Calculated properties

At the r2SCAN meta-GGA level, Sr3CaIr8 (R3m, #160) shows a number of electrons in occupied 5d states per Ir atom of 8.1 and an EF-referenced center of mass of the occupied Ir 5d partial DOS of -2.50 eV.
At the r2SCAN meta-GGA level, La2Pd3ZnGe4 (P-4m2, #115) shows a number of electrons in occupied 5d states per La atom of 2.2, an EF-referenced center of mass of the occupied La 5d partial DOS of -2.54 eV, a number of electrons in occupied 4f states per La atom of 0.2, an EF-referenced center of mass of the occupied La 4f partial DOS of -1.79 eV, a number of electrons in occupied 4d states per Pd atom of 9.2 and an EF-referenced center of mass of the occupied Pd 4d partial DOS of -3.66 eV.
According to r2SCAN meta-GGA, Ag2Cu(NO3)4 (P-1, #2) has a number of electrons in occupied 4d states per Ag atom of 9.9, an occupied Ag 4d band centre relative to the VBM of -1.33 eV, a number of electrons in occupied 3d states per Cu atom of 9.3, an occupied Cu 3d band centre relative to the VBM of -2.35 eV, a number of electrons in occupied 2p states per N atom of 1.8 and an occupied N 2p band centre relative to the VBM of -8.72 eV.
According to r2SCAN meta-GGA, YAlIrO6 (P-31c, #163) has a number of electrons in occupied 4d states per Y atom of 1.0, an occupied Y 4d band centre relative to the VBM of -3.63 eV, a number of electrons in occupied 3p states per Al atom of 0.6, an occupied Al 3p band centre relative to the VBM of -4.57 eV, a number of electrons in occupied 5d states per Ir atom of 6.0 and an occupied Ir 5d band centre relative to the VBM of -5.00 eV.
According to r2SCAN meta-GGA, La5CoIrAu2 (Cmc2_1, #36) has a number of electrons in occupied 5d states per La atom of 2.2, an EF-referenced center of mass of the occupied La 5d partial DOS of -2.06 eV, a number of electrons in occupied 4f states per La atom of 0.2, an EF-referenced center of mass of the occupied La 4f partial DOS of -1.85 eV, a number of electrons in occupied 3d states per Co atom of 7.9 and an EF-referenced center of mass of the occupied Co 3d partial DOS of -1.75 eV.
At the r2SCAN meta-GGA level, Mg3Si6P8 (P4_332, #212) shows a number of electrons in occupied 3p states per Si atom of 2.5, a number of electrons in occupied 3p states per P atom of 4.0 and an occupied P 3p band centre relative to the VBM of -2.37 eV.
At the r2SCAN meta-GGA level, MoCoNi (Imm2) shows a number of electrons in occupied 4d states per Mo atom of 5.4, an EF-referenced center of mass of the occupied Mo 4d partial DOS of -3.02 eV, a number of electrons in occupied 3d states per Co atom of 7.8, an EF-referenced center of mass of the occupied Co 3d partial DOS of -2.23 eV, a number of electrons in occupied 3d states per Ni atom of 8.8 and an EF-referenced center of mass of the occupied Ni 3d partial DOS of -2.18 eV.
At the r²SCAN+rVV10 level, C8H9NO5S (P-1) shows a number of electrons in occupied 2p states per N atom of 3.6, an occupied N 2p band centre relative to the VBM of -4.75 eV, a number of electrons in occupied 3p states per S atom of 3.8 and an occupied S 3p band centre relative to the VBM of -2.55 eV.
According to r²SCAN+rVV10, Tl2GeAs2Te6 (P-3) has a number of electrons in occupied 5s states per Te atom of 1.8, an EF-referenced center of mass of the occupied Te 5s partial DOS of -10.94 eV, a number of electrons in occupied 5p states per Te atom of 4.1 and an EF-referenced center of mass of the occupied Te 5p partial DOS of -2.43 eV.
According to r²SCAN+rVV10, KAuCl2 (R-3m, #166) has a number of electrons in occupied 3p states per K atom of 6.0, an occupied K 3p band centre relative to the VBM of -12.41 eV, a number of electrons in occupied 5d states per Au atom of 9.6, an occupied Au 5d band centre relative to the VBM of -1.87 eV, a number of electrons in occupied 3p states per Cl atom of 5.6 and an occupied Cl 3p band centre relative to the VBM of -2.45 eV.
According to r2SCAN meta-GGA, Sc4PdSnO (Cmcm, #63) has a number of electrons in occupied 3d states per Sc atom of 1.8, an EF-referenced center of mass of the occupied Sc 3d partial DOS of -1.98 eV, a number of electrons in occupied 4d states per Pd atom of 9.3, an EF-referenced center of mass of the occupied Pd 4d partial DOS of -3.34 eV, a number of electrons in occupied 5s states per Sn atom of 1.4 and an EF-referenced center of mass of the occupied Sn 5s partial DOS of -7.95 eV.
According to r2SCAN meta-GGA, Rb2PbSi3O9 (P6_3/m, #176) has a number of electrons in occupied 4p states per Rb atom of 6.0, an occupied Rb 4p band centre relative to the VBM of -8.54 eV, a number of electrons in occupied 6s states per Pb atom of 0.8, an occupied Pb 6s band centre relative to the VBM of -7.47 eV, a number of electrons in occupied 6p states per Pb atom of 0.9 and an occupied Pb 6p band centre relative to the VBM of -4.02 eV.
According to r2SCAN meta-GGA, La2Rh3CuGa4 (P-4m2, #115) has a number of electrons in occupied 3d states per Cu atom of 9.7, an EF-referenced center of mass of the occupied Cu 3d partial DOS of -3.36 eV, a number of electrons in occupied 4s states per Ga atom of 1.2, an EF-referenced center of mass of the occupied Ga 4s partial DOS of -6.79 eV, a number of electrons in occupied 4p states per Ga atom of 2.0 and an EF-referenced center of mass of the occupied Ga 4p partial DOS of -2.83 eV.
At the r2SCAN meta-GGA level, Ca3NbO6 (P2_1/c, #14) shows a number of electrons in occupied 4d states per Nb atom of 2.5, an EF-referenced center of mass of the occupied Nb 4d partial DOS of -3.19 eV, a number of electrons in occupied 2p states per O atom of 5.1 and an EF-referenced center of mass of the occupied O 2p partial DOS of -1.61 eV.
According to r²SCAN+rVV10, Cs2NaScBi2 (Ibam, #72) has a number of electrons in occupied 5p states per Cs atom of 6.0, an occupied Cs 5p band centre relative to the VBM of -9.61 eV, a number of electrons in occupied 3d states per Sc atom of 1.6, an occupied Sc 3d band centre relative to the VBM of -1.05 eV, a number of electrons in occupied 6s states per Bi atom of 1.8 and an occupied Bi 6s band centre relative to the VBM of -9.77 eV.
At the r2SCAN meta-GGA level, Ba3Ni(CN)3 (P6_3/m, #176) shows a number of electrons in occupied 5p states per Ba atom of 5.9, an EF-referenced center of mass of the occupied Ba 5p partial DOS of -14.77 eV, a number of electrons in occupied 3d states per Ni atom of 8.7, an EF-referenced center of mass of the occupied Ni 3d partial DOS of -3.52 eV, a number of electrons in occupied 2p states per C atom of 2.8 and an EF-referenced center of mass of the occupied C 2p partial DOS of -6.59 eV.